Simulation summary

compound; symmetry; system; method; remark; result
trigonal InAl7N8; P3m1; -; GGA-PBEsol; -; "unit-cell parameter a 3.159 Å; c lattice constant 20.45 Å"
Mg2Zn3O5; Cm; Fe substituting for Zn (site 3 of 3), 1 in 9; GGA-PBEsol; -; energy of substitution 1.54 eV
tetragonal SrCaSnPbO6; I-4; -; vdW-DF-cx; -; mean atomic volume 14.0 A^3/atom
tetragonal YFe2Si2; I4/mmm; -; AM05; doubtful; mean density of states in a window of roughly ±0.4 eV centred on EF 0.832 states/eV per atom
tetragonal ScInN2; P4/mmm; (110) slab, film thickness 6.8 Å; r²SCAN; -; valence band maximum below the vacuum level 3.83 eV
hexagonal TaNbVN3; P-6; point defect S_N, S doping level: 16.7%; r²SCAN+rVV10; -; mean density of states in a window of roughly ±0.4 eV centred on EF 0.366 states/eV per atom
orthorhombic As; -; nanosheet, thickness of 5 layers; LDA; -; mean density of states in a window of roughly ±0.2 eV centred on EF 0.031 states/eV per atom
HfPtSi; Pnma; (010) surface, 5.8 Å film; GGA-PBE; doubtful: it includes the strain energy of another functional's geometry; E_surf 2.34 J/m^2